DFT results

[HSE] InAlAsSb (Pmmn), neutral Al-on-Sb antisite, 32-atom cell: density of states within about 0.4 eV of the Fermi level = 0.326 states/eV per atom
[HSE] MoS2Se2Sn (P1, No. 1): density of states within about 0.4 eV of the Fermi level = 0.236 states/eV per atom
[GGA-PBEsol] Al5As3GaP3 (Pm, No. 6), point defect V_{As}^{×} (site 1 of 3), 24-atom host supercell (remark: doubtful): net spin moment of the cell = 0.258 μB, largest spin moment on one atom = 0.019 μB
[GGA-PBEsol] CsRu2P2 (I4/mmm): bulk modulus = 56 GPa
[LDA] CaHK3O8P2 (C2/m, No. 12), point defect V_{Ca}^{×}, 60-site supercell, all Δμ = 0 relative to the elemental phases (remark: doubtful: it includes the strain energy of another functional's geometry): formation energy = 11.02 eV
[r²SCAN] ordered CdS0.25Se0.5Te0.25 (Pma2, No. 28), point defect Al_{Cd} (next to 1 S, 1 Se and 2 Te), 1 in every 16 substituted: lattice constant a = 8.754 Å, lattice constant b = 8.704 Å, lattice constant c = 6.165 Å, mean distance from the doped site to its 4 nearest neighbours = 2.503 Å, change in volume per atom = -0.145 %
[r²SCAN] fergusonite yttrium niobate (C2/c, No. 15), point defect Ni_{Nb}, 1 in every 4 substituted: lattice constant a = 6.864 Å, lattice constant b = 10.89 Å, lattice constant c = 4.991 Å, mean distance from the doped site to its 4 nearest neighbours = 1.823 Å, change in volume per atom = -2.655 %
[r²SCAN] C4Zr5 (R-3m, No. 166), (10-11) facet, t_film = 5.7 Å: work function = 3.37 eV
[GGA-PBEsol] HfZrTa2Si2, (100) film, about 8 Å thick, with Mo for the outermost Ta: mean distance to the nearest neighbour = 2.668 Å, height between the outermost atoms = 5.914 Å, distance from a replaced site to the nearest atom of the rest of the film = 2.605 Å
[BEEF-vdW] Al4Au3Ca2Mg (C222, No. 21), point defect Sn_{Al} (site 3 of 3), 1 in every 12 substituted: density of states within about 0.4 eV of the Fermi level = 0.491 states/eV per atom
[HISS] bismuth oxide (Pbcn, No. 60), (010) facet, t_film = 10.4 Å: electron affinity = 1.96 eV
[r²SCAN] PtSr2Zn (Amm2, No. 38), point defect Ga_{Zn}, 1 in every 6 substituted: lattice constant a = 4.420 Å, lattice constant b = 4.551 Å, lattice constant c = 11.39 Å, mean distance from the doped site to its 2 nearest neighbours = 2.530 Å, change in volume per atom = 0.206 %
[r²SCAN+D4] ordered In0.5GaAl0.5O3 (R-3, No. 148), (11-20) facet, t_film = 7.8 Å: electron affinity = 4.83 eV
[HSE] AsBiCa2Cd (Cmc2_1, No. 36), (100) facet, t_film = 8.9 Å: computed smallest direct gap = 0.589 eV
[r²SCAN+SOC] ordered In0.5Ga0.5Sb (Pm, No. 6), point defect V_{Sb}^{×} (site 2 of 6), 24-site supercell, all Δμ = 0 relative to the elemental phases: formation energy = 2.38 eV
[HSE] Mg5LaAg4 (P4/mmm), (101) surface, 9.7 Å film: density of states within about 0.2 eV of the Fermi level = 0.442 states/eV per atom